Calculated properties

Q: What does GGA-PBEsol give for the band of the torsion of OH bonded to Si (mixed with the motion of the slab's own bonds; skeletal bend at Si bonded to four O; one mode per cell) at the reacting site before the step O-H* + (O)2Hf(C5H5)(NMe2)* → (O)3Hf(C5H5)* + HNMe2 (earlier: HfCp(NMe2)3 binds at O-H and loses NMe2 as HNMe2, then the grafted group loses NMe2 as HNMe2 to another O-H) on amorphous SiO2 with 4.1 OH per nm² (1.5 nm² cell) (remark: such values missed their lab check in r2SCAN+rVV10; one small patch, and a learned potential made the glass; less sure, as it couples to atoms that were held)?
A: The vibrational frequency in the harmonic approximation is 817 1/cm.

Q: What does GGA-PBEsol give for the band of the free N-H stretch of hydrogen-bonded NH2 bonded to Ga (one mode per cell) at the reacting site after the step N-H* + HfCl4 → N-HfCl3* + HCl on GaN(10-10), with one NH2 on each top Ga and one H on each top N (1.0 nm² cell) (remark: the product may have lower forms)?
A: The vibrational frequency in the harmonic approximation is 3431 1/cm.

Q: What does rev-vdW-DF2 give for the band of the antisymmetric N-C stretch of CH3 bonded to N (one mode per cell) at the reacting site after the step SiMe3(NMe2) → SiMe3* + NMe2* on pristine Al(111) (1.1 nm² surface cell) (remark: such values missed their lab check in r2SCAN+rVV10; the product may have lower forms)?
A: The vibrational frequency in the harmonic approximation is 1143 1/cm.

Task: estimate the GGA-PBEsol result for the band of the bend of OH bonded to two Zn (mixed with the bend of OH bonded to Ga and Zn; the higher in wavenumber of 2 such; 2 modes per cell) at the reacting site after the step O-H* + O-AlCl2* → (O)2AlCl* + HCl (earlier: AlCl3 monomer binds at O-H and loses Cl as HCl) on amorphous InGaZnO₄ surface with 6.9 OH groups per nm² (1.2 nm² surface cell) (remark: such values missed their lab check in r2SCAN+rVV10; one small patch, and a learned potential made the glass; other bonds also changed, which the equation doesn't show; the product may have lower forms).
Answer: intensity-weighted mean harmonic frequency 824 1/cm

Q: What does PBEsol at r2SCAN's lattice give for a C–Ti defect pair (C_O–Ti_Zr) in m-zirconia (charge +4, at a 3-fold site of O, C1 symmetry, local vibrational mode: the highest of 2, mainly a stretch of O-C) (remark: its lab check passed, but had no case like this; the structure may be metastable in r2SCAN)?
A: The vibrational frequency in the harmonic approximation is 1424 1/cm.

Q: What does RPBE at r2SCAN's lattice give for a Ga–H defect pair (Ga_Al–Hᵢ) in θ-alumina (charge -1, C1 symmetry, local vibrational mode: the highest of 3, an asymmetric Al-H-Al stretch)?
A: The vibrational frequency in the harmonic approximation is 2041 1/cm.

Q: What does r2SCAN+rVV10 give for the band of the wag of SH2 bonded to Zn (mixed with the rock of SH2 bonded to Zn; the higher in wavenumber of 2 such; one mode per cell) at the reacting site after the step S-H* + SiMe3(NMe2) → S-SiMe3* + HNMe2 on H₂S/zb-ZnS(110) (one molecule per top-layer Zn, 1/3 dissociated into SH and H) (1.2 nm² surface cell) (remark: the product may have lower forms)?
A: The vibrational frequency in the harmonic approximation is 724 1/cm and the ω_harm (D in place of H) is 519 1/cm.

Task: estimate the r2SCAN+rVV10 result for the band of the antisymmetric N-H stretch of NH2 bonded to Mo and N (one mode per cell) at the reacting site after the step N2H4 → NHNH2* + H* (N2H4 dissociates at a bond to H) on pristine Mo(110) (1.1 nm² surface cell) (remark: such values missed their lab check in r2SCAN+rVV10; the product may have lower forms).
Answer: vibrational frequency in the harmonic approximation 3442 1/cm, anharmonic vibrational frequency in the Morse approximation 3270 1/cm and ω_harm (D in place of H) 2542 1/cm

Q: What does r2SCAN+rVV10 give for a gain peak (mostly the C-O stretch of CO bonded to W; the lower in wavenumber of 2 such) in the infrared difference spectrum (after less before, reacting groups only, field normal to the surface, 20 cm-1 line width) of the step W(CO)6 → W(CO)5* + CO* on pristine Ru(0001) (1.0 nm² surface cell) (remark: such values missed their lab check in r2SCAN+rVV10; the product may have lower forms)?
A: The vibrational frequency in the harmonic approximation is 2043 1/cm.

Task: estimate the r2SCAN+rVV10 result for the band of the rock of SiH3 bonded to Si (mixed with the rock of SiH3 bonded to Ge; 2 modes per cell) at the reacting site after the step Si2H6(g) → SiH3* + SiH3* (at two bonded surface atoms (bare Si and bare Ge)) on Si(110) slab with H atoms on the remaining surface sites (1.3 nm² surface cell) (remark: the product may have lower forms).
Answer: intensity-weighted mean harmonic frequency 530 1/cm

Task: estimate the RPBE at r2SCAN's lattice result for a vacancy–H defect pair (V_C–Hᵢ) in 3C-silicon carbide (3C polytype, charge +1, Cs but nearly C2v symmetry, local vibrational mode: the highest of 2, mainly a stretch of Si-H) (remark: rough, as the stretch pulls hard on its neighbours).
Answer: harmonic wavenumber for a supercell of 90 lattice sites with single-k-point sampling 1541 1/cm

Q: What does GGA-PBEsol give for the band of the bend of OH bonded to two Hf (the highest in wavenumber of 3 such; one mode per cell) at the reacting site after the step O-H* + Si2Cl6 → O-Si(SiCl3)Cl2* + HCl (SiCl3 = trichlorosilyl) on HfO₂(1̄11) (monoclinic, hydroxylated, terminal OH 2.3/nm², bridging OH 2.3/nm²) (1.3 nm² surface cell) (remark: such values missed their lab check in r2SCAN+rVV10; the product may have lower forms)?
A: The vibrational frequency in the harmonic approximation is 1104 1/cm.

Task: estimate the GGA-PBEsol result for a Cl–N defect pair (Cl_Se–N_Se) in 2H-tungsten diselenide (2H polytype, at the measured lattice, charge 0, C3v symmetry, local vibrational mode: the highest of 3, 2-fold degenerate).
Answer: vibrational frequency in the harmonic approximation 610 1/cm

Q: What does rev-vdW-DF2 give for the band of the antisymmetric C-H stretch of CH3 bonded to C (the higher in wavenumber of 2 such; 2 modes per cell) at the reacting site after the step Ru(dmbd)(CO)3 → Ru(dmbd)(CO)2* + CO* (dmbd = 2,3-dimethylbutadiene) on bare W(110) (1.1 nm² cell) (remark: such values missed their lab check in r2SCAN+rVV10; the product may have lower forms)?
A: The intensity-weighted mean harmonic frequency is 3042 1/cm.

Task: estimate the GGA-PBEsol result for the band of the Si-N stretch of NH2 bonded to Hf and Si (2 modes per cell) at the reacting site after the step N-HfCl(NH2)2* + NH3 → N-Hf(NH2)3* + HCl (earlier: HfCl4 binds at N-H and loses Cl as HCl, then NH3 replaces the grafted group's Cl with NH2, releasing HCl (twice)) on β-phase Si₃N₄ (0001) surface with areal densities of 6.0 NH₂/nm² and 6.0 NH/nm² (1.5 nm² surface cell) (remark: such values missed their lab check in r2SCAN+rVV10; the product may have lower forms; less sure, as it couples to atoms that were held).
Answer: intensity-weighted mean harmonic frequency 776 1/cm

Task: estimate the r²SCAN result for a P–vacancy defect pair (P_Ge–V_O) in hexagonal germanium dioxide (charge -1, C1 symmetry, local vibrational mode: the 4th highest of 7, in a phonon gap) (remark: its lab check passed, but had no case like this).
Answer: vibrational frequency in the harmonic approximation 658 1/cm